With transition-state theory on HSE06-D3(BJ)//r²SCAN+rVV10, we obtain for the etch step Br2(g) → Br (on 1 Mg) + Br (on 1 O) (Br2 breaking its Br-Br bond) on clean MgO(100) surface (simulation box with 1.41 nm² in-plane area) (remark: not checked against measurements) a log10(r/s⁻¹) for barrier crossing per vacant site from the gas at 1 Torr and 250 °C of 1.2, a log10(r/s⁻¹) for barrier crossing per vacant site from the gas at 1 Torr and 600 °C of 1.8, a base-10 logarithm of the first-order rate constant in s⁻¹ for reaction of the adsorbed reactant at 25 °C of -3.7, a base-10 logarithm of the first-order rate constant in s⁻¹ for reaction of the adsorbed reactant at 250 °C of 3.4 and a base-10 logarithm of the first-order rate constant in s⁻¹ for reaction of the adsorbed reactant at 600 °C of 7.1. With transition-state theory on RPBE//r²SCAN+rVV10, we obtain for the reaction SiHCl3(g) → SiCl3* + H* (dissociative adsorption; SiCl3 goes to the C atom and H to the Si atom) at an atom of a step's edge and the lower terrace's nearest (bare C and bare Si) on stepped 4H-SiC(0001) surface with bilayer steps, H-terminated except at the reaction site (slab model with a 2.62 nm² lateral cell) (remark: r2SCAN+rVV10 missed its lab check on barriers) a log10(rate/s⁻¹) per free site from the gas at 1 Torr, 1100 °C of -1.7, a log10(rate/s⁻¹) per free site from the gas at 1 Torr, 1350 °C of -1.1 and a log10(rate/s⁻¹) per free site from the gas at 1 Torr, 1600 °C of -0.7. Calculations on the reaction SnCl4(g) + H* → SnCl3* + HCl(g) (exchange with a surface group; the two bonds swap partners) at a surface Ge atom next to Si on H-covered Si(001)-2×1 (slab model with a 2.36 nm² lateral cell) with transition-state theory on rev-vdW-DF2//r²SCAN+rVV10 (remark: not checked against measurements; a lower path may exist) yield a log10(rate/s⁻¹) per free site from the gas at 1 Torr, 400 °C of -3.7, a log10(rate/s⁻¹) per free site from the gas at 1 Torr, 600 °C of -2.3, a log10(rate/s⁻¹) per free site from the gas at 1 Torr, 800 °C of -1.3, a log10(rate/s⁻¹) per free site from the gas at 1 Torr, 1000 °C of -0.7, a log₁₀ of the first-order rate constant for reaction from the adsorbed state, in s⁻¹, at 400 °C of 5.2 and a log₁₀ of the first-order rate constant for reaction from the adsorbed state, in s⁻¹, at 600 °C of 7.0. With transition-state theory on HSE06-D3(BJ)//r²SCAN+rVV10 with a ωB97M-V cluster correction, we obtain for the etch step (*N)2(*NH)SiBr + HF(g) → (*N)2(*NH)SiF + HBr(g) (HF replacing Br) on NH2/NH-terminated β-Si3N4(0001) (6.0 NH2/nm², 6.0 NH/nm²) (simulation box with 1.50 nm² in-plane area) (remark: r2SCAN+rVV10 missed its lab check on barriers) a log10(r/s⁻¹) for barrier crossing per vacant site from the gas at 1 Torr and 250 °C of -5.9, a log10(r/s⁻¹) for barrier crossing per vacant site from the gas at 1 Torr and 600 °C of -2.1, a base-10 logarithm of the first-order rate constant in s⁻¹ for reaction of the adsorbed reactant at 25 °C of -14.0, a base-10 logarithm of the first-order rate constant in s⁻¹ for reaction of the adsorbed reactant at 250 °C of -2.2 and a base-10 logarithm of the first-order rate constant in s⁻¹ for reaction of the adsorbed reactant at 600 °C of 4.2. Calculations on the reaction Si2H6(g) → SiH3* + SiH3* (dissociative adsorption; the two halves go to facing atoms of two dimer rows) at whichever two nearby dimer atoms give the lowest path (bare Si and bare Si) on clean Si(001)-2×1, calculated in a cell of four dimers (slab model with a 1.18 nm² lateral cell) with transition-state theory on rev-vdW-DF2//r²SCAN+rVV10 (remark: r2SCAN+rVV10 missed its lab check on barriers; a spin crossing wasn't calculated; a state with two lone dangling bonds may have a lower, spin-polarized form) yield a log10(rate/s⁻¹) per free site from the gas at 1 Torr, 400 °C of 2.3, a log10(rate/s⁻¹) per free site from the gas at 1 Torr, 600 °C of 2.3, a log10(rate/s⁻¹) per free site from the gas at 1 Torr, 800 °C of 2.3, a log10(rate/s⁻¹) per free site from the gas at 1 Torr, 1000 °C of 2.3, a log₁₀ of the first-order rate constant for reaction from the adsorbed state, in s⁻¹, at 400 °C of 9.0 and a log₁₀ of the first-order rate constant for reaction from the adsorbed state, in s⁻¹, at 600 °C of 9.8. Calculations on the etch step (*O)SiF3 + COF2(g) → *OCOF + SiF4(g) (COF2 breaking the last Si-O back bond; once the site has reacted with 1 HF) on fluorine-terminated (0001) surface of α-quartz SiO2 (9.7 F atoms per nm²) (simulation box with 1.44 nm² in-plane area) with transition-state theory on r²SCAN+rVV10 (remark: this method missed its lab check on barriers) yield a log10(r/s⁻¹) for barrier crossing per vacant site from the gas at 1 Torr and 25 °C of -38.2, a log10(r/s⁻¹) for barrier crossing per vacant site from the gas at 1 Torr and 250 °C of -22.3, a log10(r/s⁻¹) for barrier crossing per vacant site from the gas at 1 Torr and 600 °C of -13.6, a base-10 logarithm of the first-order rate constant in s⁻¹ for reaction of the adsorbed reactant at 25 °C of -31.9, a base-10 logarithm of the first-order rate constant in s⁻¹ for reaction of the adsorbed reactant at 250 °C of -14.2 and a base-10 logarithm of the first-order rate constant in s⁻¹ for reaction of the adsorbed reactant at 600 °C of -4.8. Calculations on the ligand transfer F* + BCl3 → Cl* + BFCl2, which hands Cl to a top Hf atom (originally bonded to 5 F and 3 O; already with 1 Cl in place of as many F) on fluorinated monoclinic HfO2(-111), with 18.3 F per nm² (1.31 nm² cell) with transition-state theory on rev-vdW-DF2//r²SCAN+rVV10 (remark: r2SCAN+rVV10 missed its lab check on barriers; a lower path may exist; a surface atom is also pulled from its site; the starting surface has a lower form; the surface is metastable, as it has a lower form) yield a log10(rate/s⁻¹) per free site, from the gas at 1 Torr and 150 °C of -5.9, a log10(rate/s⁻¹) per free site, from the gas at 1 Torr and 250 °C of -4.6, a log10(rate/s⁻¹) per free site, from the gas at 1 Torr and 350 °C of -3.6, a log10 of the first-order rate constant in s⁻¹ for reaction of the adsorbed reactant at 150 °C of 1.7, a log10 of the first-order rate constant in s⁻¹ for reaction of the adsorbed reactant at 250 °C of 3.6 and a log10 of the first-order rate constant in s⁻¹ for reaction of the adsorbed reactant at 350 °C of 4.8. With transition-state theory on ωB97M-V//r²SCAN+rVV10, we obtain for the etch step CF3I(g) → CF3 (on 1 O and 1 Ti) + I (on 1 Ti) (CF3I breaking its C-I bond) on clean tetragonal SrTiO3(001) with TiO2 as the outermost layer (periodic surface cell, 1.21 nm² in area) (remark: not checked against measurements) a log10(rate/s⁻¹) per free site, from the gas at 1 Torr and 25 °C of -30.9, a log10(rate/s⁻¹) per free site, from the gas at 1 Torr and 250 °C of -17.3, a log10(rate/s⁻¹) per free site, from the gas at 1 Torr and 600 °C of -9.8, a log10 of the first-order rate constant in s⁻¹ for reaction of the adsorbed reactant at 25 °C of -28.2, a log10 of the first-order rate constant in s⁻¹ for reaction of the adsorbed reactant at 250 °C of -10.8 and a log10 of the first-order rate constant in s⁻¹ for reaction of the adsorbed reactant at 600 °C of -1.5. With transition-state theory on ωB97M-V//r²SCAN+rVV10, we obtain for the reaction Ge-H* + HfCl4 → Ge-HfCl3* + HCl (ligand exchange on a hydrogen-ended surface) on H-terminated Ge(100)-(2×1) with one H per dimer atom (slab model with a 1.28 nm² lateral cell) (remark: not checked against measurements; the products lie above the transition state) a log10(rate/s⁻¹) per free site from the gas at 1 Torr, 100 °C of -12.8, a log10(rate/s⁻¹) per free site from the gas at 1 Torr, 200 °C of -9.7, a log10(rate/s⁻¹) per free site from the gas at 1 Torr, 300 °C of -7.7, a log10(rate/s⁻¹) per free site from the gas at 1 Torr, 400 °C of -6.3, a log₁₀ of the first-order rate constant for reaction from the adsorbed state, in s⁻¹, at 100 °C of -9.5 and a log₁₀ of the first-order rate constant for reaction from the adsorbed state, in s⁻¹, at 200 °C of -4.7. Calculations on the reaction AsH3(g) → AsH2* + H* (dissociative adsorption) at the two atoms of one dimer (bare Si and bare Si) on clean Si(001)-2×1, with one As atom just under the site (2.36 nm² cell) with transition-state theory on HSE06-D3(BJ)//r²SCAN+rVV10 (remark: r2SCAN+rVV10 missed its lab check on barriers; its electronic state is in doubt) yield a log10(rate/s⁻¹) per free site from the gas at 1 Torr, 600 °C of 4.5, a log10(rate/s⁻¹) per free site from the gas at 1 Torr, 800 °C of 4.1, a log10(rate/s⁻¹) per free site from the gas at 1 Torr, 1000 °C of 4.0, a log₁₀ of the first-order rate constant for reaction from the adsorbed state, in s⁻¹, at 400 °C of 7.7, a log₁₀ of the first-order rate constant for reaction from the adsorbed state, in s⁻¹, at 600 °C of 8.9 and a log₁₀ of the first-order rate constant for reaction from the adsorbed state, in s⁻¹, at 800 °C of 9.6. Calculations on the etch step SF6(g) → F (on 1 Ti) + SF5 (on 1 O) (SF6 breaking its S-F bond) on adsorbate-free anatase TiO2(101) (periodic surface cell, 1.16 nm² in area) with transition-state theory on HSE06-D3(BJ)//r²SCAN+rVV10 (remark: not checked against measurements) yield a log10(rate/s⁻¹) per free site, from the gas at 1 Torr and 25 °C of -38.0, a log10(rate/s⁻¹) per free site, from the gas at 1 Torr and 250 °C of -20.5, a log10(rate/s⁻¹) per free site, from the gas at 1 Torr and 600 °C of -10.9, a log10 of the first-order rate constant in s⁻¹ for reaction of the adsorbed reactant at 25 °C of -32.5, a log10 of the first-order rate constant in s⁻¹ for reaction of the adsorbed reactant at 250 °C of -13.1 and a log10 of the first-order rate constant in s⁻¹ for reaction of the adsorbed reactant at 600 °C of -2.7. Calculations on the reaction O-H* + HfCl4 → O-HfCl3* + HCl (first ligand exchange) on TiN(111), with a full layer of O in the places of the next N, and H on one O in three (slab model with a 0.93 nm² lateral cell) with transition-state theory on rev-vdW-DF2//r²SCAN+rVV10 (remark: r2SCAN+rVV10 missed its lab check on barriers; a higher saddle may lie on the way) yield a log10(rate/s⁻¹) per free site from the gas at 1 Torr, 300 °C of 4.3, a log10(rate/s⁻¹) per free site from the gas at 1 Torr, 400 °C of 3.7, a log₁₀ of the first-order rate constant for reaction from the adsorbed state, in s⁻¹, at 100 °C of 4.6, a log₁₀ of the first-order rate constant for reaction from the adsorbed state, in s⁻¹, at 200 °C of 6.4, a log₁₀ of the first-order rate constant for reaction from the adsorbed state, in s⁻¹, at 300 °C of 7.6 and a log₁₀ of the first-order rate constant for reaction from the adsorbed state, in s⁻¹, at 400 °C of 8.4. Calculations on the reaction SiH3CH3(g) → SiH2CH3* + H* (dissociative adsorption) at the two atoms of one dimer (bare Si and bare Si) on clean Si0.75Ge0.25(001)-(2×1) with ain-plane = a_Si (ε = −1.0%) (slab model with a 2.36 nm² lateral cell) with transition-state theory on r²SCAN+rVV10 (remark: this method missed its lab check on barriers; one random arrangement of the alloy) yield a log10(rate/s⁻¹) per free site from the gas at 1 Torr, 400 °C of 3.4, a log10(rate/s⁻¹) per free site from the gas at 1 Torr, 600 °C of 3.1, a log10(rate/s⁻¹) per free site from the gas at 1 Torr, 800 °C of 2.9, a log10(rate/s⁻¹) per free site from the gas at 1 Torr, 1000 °C of 2.9, a log₁₀ of the first-order rate constant for reaction from the adsorbed state, in s⁻¹, at 400 °C of 9.5 and a log₁₀ of the first-order rate constant for reaction from the adsorbed state, in s⁻¹, at 600 °C of 10.2. With transition-state theory on ωB97M-V//r²SCAN+rVV10, we obtain for the reaction H2O(g) → OH* + H* (dissociative adsorption) at the two atoms of one dimer (bare As and bare As) on clean GaAs(001)-β2(2×4) (the dimer is a top one, 2.55 nm² cell) (remark: r2SCAN+rVV10 missed its lab check on barriers) a log10(rate/s⁻¹) per free site from the gas at 1 Torr, 400 °C of -15.1, a log10(rate/s⁻¹) per free site from the gas at 1 Torr, 550 °C of -11.7, a log10(rate/s⁻¹) per free site from the gas at 1 Torr, 700 °C of -9.3, a log₁₀ of the first-order rate constant for reaction from the adsorbed state, in s⁻¹, at 400 °C of -10.7, a log₁₀ of the first-order rate constant for reaction from the adsorbed state, in s⁻¹, at 550 °C of -6.3 and a log₁₀ of the first-order rate constant for reaction from the adsorbed state, in s⁻¹, at 700 °C of -3.2. Calculations on the etch step CCl4(g) → CCl3 (near the surface, with no covalent bond to it) + Cl (on 3 Mo) (CCl4 breaking its C-Cl bond) on monolayer MoS2, with one top S in 16 missing (periodic surface cell, 1.40 nm² in area) with transition-state theory on RPBE//r²SCAN+rVV10 (remark: not checked against measurements; the path was followed in a higher electronic state) yield a log10(rate/s⁻¹) per free site, from the gas at 1 Torr and 25 °C of -15.8, a log10(rate/s⁻¹) per free site, from the gas at 1 Torr and 250 °C of -8.2 and a log10(rate/s⁻¹) per free site, from the gas at 1 Torr and 600 °C of -4.0.